rev-vdW-DF2 run on rhombohedral BaTiP₂ (R3̄m, rhombohedral) finished: density of states within about 0.2 eV of the Fermi energy = 0.261 states/eV per atom, Fermi velocity averaged over the Fermi surface = 4.870 10⁵ m/s
HSE06 run on tetragonal LaPt₂SbAs (P4/nmm, tetragonal) finished: density of states within about 0.2 eV of the Fermi energy = 0.238 states/eV per atom
PBEsol run on orthorhombic Mg₂Hg₃S₂Te₃ (Imm2, orthorhombic), 6 GPa finished: density of states within about 0.2 eV of the Fermi energy = 0.306 states/eV per atom
rSCAN run on hexagonal CaRh₃Ge₂ (P6/mmm, hexagonal) (remark: doubtful: the k-mesh, or the interpolation on it, may be too coarse) finished: density of states within about 0.2 eV of the Fermi energy = 0.301 states/eV per atom